Simulation summary

Q: What does hybrid DFT (HSE06) give for N on O's site next to Sc on Hf's site in monoclinic HfO2 (space group P21/c) (charge -1, spin 1/2, on the O site with 4 Hf at a mean 2.20 Å, about C1 symmetry, nucleus: Sc with 6 O at 2.02 to 2.24 Å and 1 N at 2.53 Å, part of the defect, 2.53 Å from the atom with the most spin) (remark: this charge is never the stable one)?
A: The Voronoi spin population of the atom is 0.026 electrons, the p-orbital spin population in the atom's PAW sphere is 0.004 electrons and the d contribution to the site's PAW-sphere spin magnetisation is 0.017 electrons.

Task: estimate the hybrid DFT (HSE06) result for Hf at the Si position neighboring an interstitial Na atom in low quartz (SiO₂) (net spin 1 μB at charge 0 and 0 μB at charge -1) (remark: one charge is never the lowest (negative U)).
Answer: (-1/0) thermodynamic transition level above the valence band edge 5.83 eV and (-1/0) thermodynamic transition level below the conduction band edge 1.99 eV

Q: What does transition-state theory on rev-vdW-DF2//r2SCAN+rVV10 give for the reaction SiH2Cl2(g) → SiH2Cl* + Cl* (dissociative adsorption) at two top atoms that face each other across a trough (bare Si and bare Si) on otherwise hydrogen-terminated Si(110) surface (1.25 nm² cell) (remark: r2SCAN+rVV10 missed its lab check on barriers; a lower path may exist)?
A: The log10 of the rate constant in s⁻¹ from the adsorbed state at 800 °C is 10.9.

Task: estimate the r2SCAN on r2SCAN+rVV10 geometries result for an N atom (bonded to 2 C and Si, and to Al of the surface) of intact adsorbed SiMe3(NMe2) on F/AlN(0001) at θ = 0.75 F per surface Al (coverage 1.00 per nm²) (remark: the slab has an unscreened polarization field; a bond of the surface opens).
Answer: ground-state QTAIM charge of N -1.56 e, Bader atomic charge q(N) in the core-hole final state, hole charge counted -1.35 e and increase in the adsorbate's Bader electron population with the core hole (an overestimate of the charge transfer) 0.16

Q: What does hybrid DFT (HSE06) give for F on Te's site in zinc-blende CdTe (space group F-43m) (with the pure elements as reservoirs) (remark: not checked against measurements)?
A: The defect formation energy E^f for a mid-gap Fermi level is -1.44 eV, the defect charge state q (E_F at midgap) is 1 e, the formation energy in the +1 charge state with the Fermi level at the valence band maximum is -2.23 eV and the formation energy in the -1 charge state with the Fermi level at the valence band maximum is 0.51 eV.

Q: What does binary-encounter-Bethe (BEB) theory on G0W0 levels//ωB97X-D3(BJ) give for gaseous Se(SiH3)Cl (name: chloro(silyl)selenium) (remark: not checked against measurements)?
A: The total cross section for ionization by electron impact at 10 eV is 0.149 Å², the total cross section for ionization by electron impact at 12 eV is 0.732 Å², the total cross section for ionization by electron impact at 15 eV is 2.49 Å², the total cross section for ionization by electron impact at 20 eV is 5.70 Å², the total cross section for ionization by electron impact at 30 eV is 9.74 Å² and the total cross section for ionization by electron impact at 50 eV is 12.3 Å².

Q: What does DD-PBE0 on HSE06 geometries give for Cl at the O position neighboring Si at the Zr position in monoclinic ZrO₂ (space group No. 14) (charge 0, spin 1/2, on the O site with 3 Zr at a mean 2.09 Å, about C1 symmetry, nucleus: Zr with 7 O at 2.05 to 2.32 Å, 5.65 Å from the atom with the most spin) (remark: hardly checked against measurements for such a metal; this charge is never the stable one; the orbital term is left out, and may be large; the isotropic part lacks core polarization)?
A: The anisotropic component (A∥ − A_iso)/2 of the ⁹¹Zr hyperfine tensor is 0.43 MHz.

Q: What does PBEsol ΔSCF on r2SCAN+rVV10 geometries give for a C atom (bonded to H and 2 C; C-C 1.39 Å) of intact adsorbed pyridine on clean surface of Al₂O₃ in the amorphous phase (coverage 0.90 per nm²) (remark: not checked against measurements; one small patch, and a learned potential made the glass; a bond of the surface opens; less sure, as electrons probably drifted into a level that the hole pulls down)?
A: The core-level C 1s binding-energy shift (relative to C bonded to H and 2 C in gaseous pyridine, 1.39 and 1.39 Å from its heavy neighbours) is 1.25 eV.

Task: estimate the r2SCAN+rVV10 result for the etch step (*Ge)SiH(OH)2 + HF(g) + H2O(g) → *GeH + H2O(g) + SiHF(OH)2(g) (HF breaking the last Si-Ge back bond, with H2O as the proton's relay) on H-Ge(111) surface with each top Ge atom singly terminated (1.25 nm² cell).
Answer: ZPE(TS) − ZPE(adsorbed reactant) 0.00 eV, ZPE correction to E_TS (referenced to the separated reactants) 0.21 eV, ZPVE correction to ΔE_coads of the two molecules in the pre-reaction state 0.21 eV and zero-point energy correction to the reaction energy from separated reactants to separated products 0.01 eV

Q: What does DFT (r2SCAN) give for substitutional Hf on the Ru site in amorphous Ru₅₀Zr₅₀ (mean over sites) (remark: a learned potential made the glass)?
A: The Bader charge on the Hf atom is 0.85 e, the Bader volume of Hf is 17.1 Å^3, the Hf magnetic moment is 0 μ_B and the d_min(Hf–X), X = any neighbouring atom is 2.55 angstrom.